Calculated properties

Within r2SCAN+rVV10, the reaction SiH4(g) → SiH3* + H* (dissociative adsorption) at the two atoms of one dimer (bare Ge and bare Ge) on otherwise H-covered Si(001)-2×1 (2.36 nm² cell) (remark: this method missed its lab check on barriers) is found to have an energy barrier measured from the adsorbed state of 0.48 eV, an apparent barrier referenced to separated reactants of 0.18 eV, an energy barrier of the reverse step of 2.00 eV and an overall energy barrier (largest rise from any state to a later one) of 0.48 eV. SiH$_3$I on Si-terminated NbSi$_2$(10$\bar{1}$2) was studied in RPBE//rev-vdW-DF2 (remark: the same calculation in rev-vdW-DF2 missed its lab check; some starts fell apart, so it may be short-lived), where its adsorption energy (negative values indicate binding) equals 0.20 eV and its formation energy referenced to gas-phase SiH$_4$, HI and H$_2$ equals -0.42 eV. Within rev-vdW-DF2, 4-layer WSe$_2$ with AbA BcB CaC AbA stacking (stacking written from the bottom layer up, anion sites capitalized, field-effect doping with two symmetric gates, 300 K electronic temperature, no relaxation upon doping, top vacuum referenced to bottom vacuum, both extrapolated to the midpoint between the two surface atomic planes) (remark: the same calculation in r2SCAN+rVV10 missed its lab check) is found to have an electrostatic potential step at n$_e$ = 3×10¹³ cm⁻² of -33.5 mV. Within rev-vdW-DF2, the reaction Ir(EtCp)(cod)* → Ir(cod)* + (EtCp)* on Ir(211) (cod: 1,5-cyclooctadiene) is found to have a d$_{TS}$(Ir-C), breaking bond of 2.62 Å, a magnitude of the TS imaginary frequency with the slab atoms held fixed of 92 cm⁻¹, a net Bader charge of the adsorbate at the transition state of -0.03 e and an E$_{ZPE}$(TS) − E$_{ZPE}$(IS) of -0.03 eV. Within HSE06 (partly with r2SCAN force constants) + T-matrix and Boltzmann transport, a S dopant on a N site in beta-Si$_3$N$_4$ (site: N 2c (3-fold axis), charge state: +1, 1E20 defects/cc, w/o free-carrier scattering) (remark: the same calculation in r2SCAN missed its lab check on dopants that give free carriers; the defect's scattering is probably a little low; this method makes the pure crystal's conductivity far too high) is found to have a mean phonon-defect scattering rate τ⁻¹ at a frequency of 2 THz of 0.23 ns⁻¹, a mean phonon-defect scattering rate τ⁻¹ at a frequency of 3 THz of 3.1 ns⁻¹, a mean phonon-defect scattering rate τ⁻¹ at a frequency of 4 THz of 7.9 ns⁻¹, a mean phonon-defect scattering rate τ⁻¹ at a frequency of 6 THz of 180 ns⁻¹, a mean phonon-defect scattering rate τ⁻¹ at a frequency of 8 THz of 98 ns⁻¹ and a mean phonon-defect scattering rate τ⁻¹ at a frequency of 12 THz of 76 ns⁻¹. Within HSE06 (relaxed in HSE06), interstitial H$_2$ in amorphous In-Zn-O (In:Zn = 1:1) (mean across sites adjacent to voids) (remark: a learned potential made the glass; not checked against measurements) is found to have a minimum ΔE‡ for H$_2$ → M–H + OH in one hop (charge state 0) of 0.42 eV and a minimum energy barrier for one H$_2$ hop to another site at charge 0 of 1.09 eV. the gas-phase reaction Mo(OEt)6 → MoH(OEt)5 + MeCHO was studied in PBE0-D3(BJ) (remark: not checked against measurements), where its heat of reaction at 298 K (ΔH, negative if exothermic) equals 148.4 kJ mol⁻¹ and its entropy of reaction, ΔS$_{rxn}$ (T = 298 K, P = 1 bar) equals 201 J/(mol K). Within PBEsol on HSE06 geometries, an interstitial C atom paired with an interstitial C atom in Si (charge -1, spin 1/2, about Cs symmetry, nucleus: Si with 1 C at 1.79 Å and 3 Si at 2.33 to 2.38 Å, 1.79 Å from the atom with the most spin) is found to have a local spin population from Voronoi analysis of 0.022 electrons. the loss of one H atom from adsorbed SiHN(CH$_3$)$_2$ to the W(110) surface, leaving SiN(CH$_3$)$_2$* and H* was studied in RPBE//rev-vdW-DF2 (remark: not checked against measurements), where its surface reaction energy ΔE, each adsorbate in its own cell equals -0.93 eV. Within rev-vdW-DF2, the reaction cyclo[C(CCH3)CHCHCHCH]* → cyclo[C(CCH3)CCHCHCH]* + H* on Al/Ni-terminated NiAl(110) is found to have a d$_{TS}$(C-H), breaking bond of 1.73 Å, a magnitude of the TS imaginary frequency with the slab atoms held fixed of 789 cm⁻¹, a net Bader charge of the adsorbate at the transition state of -1.63 e and an E$_{ZPE}$(TS) − E$_{ZPE}$(IS) of -0.12 eV. wz-Al$_{0.67}$Sc$_{0.33}$N with a cation-site Ga concentration of 16.7% ((0001) film, 0% biaxial strain, one Al$_{24}$Sc$_{16}$Ga$_8$N$_{48}$ SQS, lowest-barrier unconstrained switching path found, 48 f.u.) was studied in r2SCAN+rVV10 (remark: not checked against measurements), where its ΔE$_{sw}$ (switching barrier) equals 72.5 meV per formula unit. Within r2SCAN+rVV10//rev-vdW-DF2, adsorbed AlHCl on Al/Co-terminated CoAl(110) (remark: the same calculation in rev-vdW-DF2 missed its lab check; the slab's lower magnetic state isn't used) is found to have a formation energy with respect to solid Al and gas-phase HCl of -3.49 eV. Within r2SCAN + Kubo-Greenwood on PBEsol geometries, tantalum atoms randomly occupying hafnium lattice sites in HfN (space group Fm$\bar{3}$m) (mean over directions with stationary atoms, defect-to-lattice-site ratio 2.9:100, or 6% of the hafnium positions) (remark: not checked against measurements; the extrapolation to zero broadening is over 20% unsure) is found to have a residual electrical resistivity of 7.5 micro-ohm cm and a concentration-normalised residual resistivity of the defects of 2.6 μΩ cm per % of sites. Within optB88-vdW//rev-vdW-DF2, the reaction 2 Ru(C6H6)(chd)(g) + 3 SiH4(g) → Ru2Si3(s) + 4 C6H6(g) + 8 H2(g) (chd: 1,3-cyclohexadiene) (remark: this method missed its lab check, putting depositions too far uphill) is found to have an electronic energy of reaction of -5.46 eV, a Gibbs free energy of reaction at 200 °C and 1 bar partial pressure of each gas of -10.05 eV, a Gibbs free energy of reaction at 300 °C and 1 bar partial pressure of each gas of -10.87 eV and a Gibbs free energy of reaction at 400 °C and 1 bar partial pressure of each gas of -11.71 eV. interstitial H in amorphous In2O3 (180-atom sample no. 2, Fermi level at the conduction band minimum, against ½H2) was studied in DD-PBE0 (remark: a learned potential made the glass; the activation energy is too high, to judge by measurements), where its E$_{form}$,min + E$_{mig}$ (long-range), charge +1 equals -0.18 eV. Tricarbonyl(2,3-dimethylbutadiene)ruthenium adsorbed on a full inhibitor layer of bis(dimethylamino)dimethylsilane (bound by SiMe2(NMe2)2 + H* → SiC4H12N* + C2H7N; 2.1 per nm²), less one molecule per cell, on amorphous SiO$_2$ with 4.1 OH per 100 Å² of surface (1.45 nm² surface unit cell, gas-phase pressure of 10 Pa) was studied in transition-state theory on rev-vdW-DF2//r2SCAN+rVV10 (remark: not checked against measurements; one patch of a glass that a learned potential made; the reference layer relaxed to a lower form; the slab has a lower form; with estimated vibrations), where its log10(equilibrium coverage) of the molecularly adsorbed species at 250 °C, as a fraction of sites and with reactions neglected equals -10.1.